We ran rev-vdW-DF2 on TaW2Mo5 in No. 131 and found that its near-Fermi-level density of states (DOS, window half-width ≈ 0.4 eV) is 0.502 states/eV per atom.
We ran HSE06 on v_In^{×} in RhPd2In4 in No. 139 (28-atom cell) and found that its near-Fermi-level density of states (DOS, window half-width ≈ 0.4 eV) is 0.371 states/eV per atom.
We ran HISS on Hf6PdSb in No. 200 and found that its near-Fermi-level density of states (DOS, window half-width ≈ 0.4 eV) is 0.648 states/eV per atom.
When v_Ta^{×} (next to 8 Ru, 4 Ta and 2 Ti) in TiTaRu2 in No. 65 (24-atom cell) is calculated with PBEsol, the near-Fermi-level density of states (DOS, window half-width ≈ 0.4 eV) is 0.463 states/eV per atom.